Computed values

## diamond cubic silicon in Fd3̄m, No. 227, arsenic–vacancy pair (E center) (As_Si–V_Si), energetically preferred configuration in each charge state
HSEsol results
transition level above valence band (+1/0): 0.17 eV
pressure coefficient of the transition level's height above the valence band (+1/0): -21 meV/GPa
pressure coefficient of the transition level's depth below the conduction band (+1/0): 4 meV/GPa

## hydroxylated wurtzite ZnO(0001) (5.6 bridging OH/nm²), Si atom (in C3H9Si; bonded to 3 C, and to O of the surface) of reacted SiMe3Cl (split into C3H9Si (on O) and Cl (on Zn)), at a coverage of 0.92/nm²
r²SCAN on r²SCAN+rVV10 geometries results
remark: the slab has an unscreened polarization field; other products may be lower
Bader charge of Si (ground state): 2.92 e
Bader charge of Si (with the core hole, counting its charge): 2.29 e
adsorbate's gain of Bader electrons with the core hole (which overstates the charge transfer): 0.27

## amorphous oxide with a metal composition of In:Ga:Zn = 5:1:6, O atom (bonded to 1 In, 1 Ga and 1 Zn; to 1 In, 1 Ga and 2 Zn without the defect; 3.69 Å from the defect) at interstitial H (charge -1; as a hydroxyl; nearest metals Zn at 2.3 Å, Zn at 2.4 Å, In at 2.7 Å, In at 2.7 Å and In at 3.1 Å)
r2SCAN results
remark: such values missed their lab check; a learned potential made the glass; metals trap two of the electrons, and in HSE06 such forms are almost never as stable as charge +1; includes a lasting rearrangement of the glass
quadrupole coupling C_Q of ¹⁷O: 3.51 MHz
field-gradient asymmetry η: 0.89

## gas-phase reaction [Ag(OtBu)]2 → 2 Ag(OtBu)
a collision-limit estimate on PBE0-D3(BJ) results
remark: not checked against measurements
log10 of an upper bound on the high-pressure rate constant in s⁻¹ (200 °C): -0.2
log10 of an upper bound on the high-pressure rate constant in s⁻¹ (300 °C): 3.2
log10 of an upper bound on the high-pressure rate constant in s⁻¹ (400 °C): 5.6

## an adatom of Al on free-standing monolayer 1T-PtSe2
r²SCAN+rVV10 with spin–orbit coupling results
remark: the same atoms are lower as another defect; such values missed their lab check
transition level above valence band (+2/+1): -0.79 eV
transition level below conduction band (+2/+1): 2.18 eV
transition level relative to the vacuum level (+2/+1): -6.54 eV

## dissociation of adsorbed HCHO into adsorbed CH₂ and O on Ir(211)
r²SCAN+rVV10//rev-vdW-DF2 results
remark: not checked against measurements
reaction energy (each species adsorbed separately): -0.74 eV

## gaseous ZnCl(NC4H8), name: chloro(pyrrolidino)zinc
ωB97M-V without VV10//ωB97X-D3(BJ) results
dipole moment: 2.33 D

## CH4 adsorbed on N-terminated ε-TaN(10-11)
r²SCAN+rVV10//rev-vdW-DF2 results
remark: the same calculation in rev-vdW-DF2 missed its lab check on binding energies
harmonic free energy of adsorption at 10 Pa (200 °C): 0.44 eV
harmonic free energy of adsorption at 10 Pa (300 °C): 0.64 eV
harmonic free energy of adsorption at 10 Pa (400 °C): 0.83 eV

## substrate-free Hf₀.₅Zr₀.₅O₂ film 8 cation layers thick, cut parallel to the (110) plane of the monoclinic P21/c crystal, alternating Hf/Zr planes, optimized in-plane lattice constants, areas from the as-cut cell, no adsorbates
HSE06 on r²SCAN+rVV10 geometries results
remark: not checked against measurements; the k-mesh can miss a band edge
electron affinity (from the bulk band edge, mean of both faces): 1.45 eV

## isolated Ru atom dissolved interstitially in an amorphous Si-rich SiN:H dielectric (H atomic fraction 13%), charge q = 0, average of all cells
r2SCAN results
remark: not checked against measurements; the glass is a bond-switching model
barrier to migrate 10 Å from its lowest site: 4.21 eV

## intermediate in the aqueous cleavage of the Si-N bond of Si(OH)3-NHSiH3 (a cluster model of silicon nitride) by HF with HCl, 3 further explicit waters, etchant at 1 mol/L, its parts already together, associative path; at this point: adduct
B3LYP-D4/C-PCM results
Si-N distance (bond to the leaving group): 1.959 Å
Si-F distance (new bond): 1.703 Å
angle between the new bond and the bond to the leaving group: 179 degrees

## Al:HfO₂ (polar Pca2_1, 12.5% cation substitution, dopants clustered on adjacent sites, compensating vacancies on 3.12% of O sites), no external stress, supercell composition Hf₂₈Al₄O₆₂
LDA results
remark: not checked against measurements
lattice constant a: 5.174 Å
lattice constant b: 4.936 Å
lattice constant c: 4.977 Å

## reaction 6 Mo(s) + Si2H6(g) → 2 Mo3Si(s) + 3 H2(g)
RPBE//rev-vdW-DF2 results
remark: not checked against measurements
electronic reaction energy: -2.61 eV
reaction free energy with each gas at 1 bar (200 °C): -3.56 eV
reaction free energy with each gas at 1 bar (300 °C): -3.74 eV
reaction free energy with each gas at 1 bar (400 °C): -3.92 eV

## the gas-phase reaction GaF3(py) → GaF3 + pyridine, py: pyridine
a collision-limit estimate on r²SCAN-D4//PBE0-D3(BJ) results
remark: not checked against measurements
log10 of an upper bound on the high-pressure rate constant in s⁻¹ (200 °C): -1.0
log10 of an upper bound on the high-pressure rate constant in s⁻¹ (300 °C): 2.2
log10 of an upper bound on the high-pressure rate constant in s⁻¹ (400 °C): 4.5

## Lu-doped monoclinic HfO₂ (P21/c) with Lu on 6.25% of cation sites and charge-compensating vacancies on 1.56% of O sites, fully relaxed, single Hf₃₀Lu₂O₆₃ SQS
LDA results
remark: not checked against measurements
shortest edge of the pseudocubic cell: 5.066 Å
middle edge of the pseudocubic cell: 5.149 Å
longest edge of the pseudocubic cell: 5.227 Å

## the reaction CH3CH(CH3)CH3* → CH3C(CH3)CH3* + H* on Ru/Si-terminated CsCl-type RuSi(110)
harmonic transition-state theory on RPBE//rev-vdW-DF2 results
remark: the reactant is unbound in this method, so this means little
log10 of the forward rate constant in s⁻¹ (200 °C): -4.3
log10 of the forward rate constant in s⁻¹ (300 °C): -1.4
log10 of the forward rate constant in s⁻¹ (400 °C): 0.6

## NiAl(110) (clean surface), C atom (bonded to 2 O and C) of intact adsorbed EtCOOH, at a coverage of 1.08/nm²
RPBE ΔSCF on r²SCAN+rVV10 geometries results
remark: its lab check passed, but had no case like this
core-level C 1s binding energy (from the Fermi level, calibrated to one measured line): 287.53 eV

## Mg–Sn pair (neutral atoms, isolated), zero of energy at infinitely separated atoms, lowest electronic state obtained
scalar-relativistic LDA results
remark: not checked against measurements
interaction energy (0.5 Å apart): 1137.2 eV
interaction energy (0.6 Å apart): 653.7 eV
interaction energy (0.7 Å apart): 404.3 eV
interaction energy (0.8 Å apart): 259.0 eV
interaction energy (0.9 Å apart): 162.3 eV
interaction energy (1 Å apart): 102.4 eV

## gaseous Mo(NtBu)F, name: (tert-butylimido)fluoromolybdenum
B2GP-PLYP-D3(BJ)//ωB97X-D3(BJ) results
remark: not checked against measurements; spin-contaminated
vertical ionization energy: 8.00 eV
adiabatic ionization energy: 7.51 eV
vertical electron affinity: 1.07 eV
adiabatic electron affinity: 1.17 eV
anion vertical detachment energy: 1.21 eV

## substitutional Mn–S vacancy complex, with Mn at the W site, in freestanding monolayer 2H-WS₂
r²SCAN+rVV10 results
remark: not checked against measurements
formation energy when neutral (from α-Mn, bcc W and α-S): 3.97 eV

## TeOF₂ → TeOF + F (gas phase)
PBE0-D3(BJ)//ωB97X-D3(BJ) results
remark: not checked against measurements
bond dissociation energy at 0 K: 3.96 eV

## interstitial H near the interface of Al2O3 on 4H-SiC(0001), 5.2 Å into the 4H-SiC from interface 1, the Si face, (0001), of 4H-SiC against Al2O3, bonded to 1 C + 1 Si at charge +1, bonded to 4 Si at charge -1
HSE06 results
remark: one site in one model; a metastable level; this method missed its lab check
vertical level above valence band of 4H-SiC (charge 0 to -1): 1.72 eV
relaxation energy after the vertical transition (charge 0 to -1): 0.61 eV
vertical level above valence band of 4H-SiC (charge -1 to 0): 0.54 eV
relaxation energy after the vertical transition (charge -1 to 0): 0.57 eV
mass-weighted displacement ΔQ between the charge states (0/-1): 1.1 amu^½ Å

## gas-phase protolysis RuCp2 + N2H4 → Ru(NH2NH)Cp + CpH
transition-state theory with Eckart tunneling on ωB97M-V//ωB97X-D3(BJ) results
remark: this method missed its lab check on rates; part of the path wasn't followed, so the barrier may be higher
log10 of the rate constant in cm³ molecule⁻¹ s⁻¹ (100 °C, high-pressure limit): -42.1
log10 of the rate constant in cm³ molecule⁻¹ s⁻¹ (200 °C, high-pressure limit): -36.1
log10 of the rate constant in cm³ molecule⁻¹ s⁻¹ (300 °C, high-pressure limit): -32.2
log10 of the rate constant in cm³ molecule⁻¹ s⁻¹ (400 °C, high-pressure limit): -29.4

## CHCHO* fragmentation step giving HCO* + CH* on an Mo(321) slab
r²SCAN+rVV10//rev-vdW-DF2 results
remark: the same calculation in rev-vdW-DF2 missed its lab check
activation barrier from the adsorbed reactant: 0.98 eV